Computed values

Co3In3P4 (#6) by r2SCAN+rVV10 => ρ 6.61 g/cm3, energy above the convex hull of competing phases 57 meV per atom, cohesive energy (E_coh) 4.04 eV atom⁻¹, density of states at the Fermi level 0.35 per eV per atom
zirconium molybdate (#12) by r2SCAN+rVV10 => ρ 4.35 g/cm3, energy above the convex hull of competing phases 27 meV per atom, cohesive energy (E_coh) 6.22 eV atom⁻¹ [lab value: ZrMo2O8 (monoclinic, C2/c): density = 4.771 g/cm³ (powder, X-ray density, X-ray diffraction)]
Mo3N4 (#12) by r2SCAN => ρ 7.99 g/cm3, cohesive energy (E_coh) 5.70 eV atom⁻¹, density of states at the Fermi level 0.08 per eV per atom
Sr7Cu4Tc6O21 (#12) by r2SCAN+U => ρ 6.14 g/cm3, energy above the convex hull of competing phases 29 meV per atom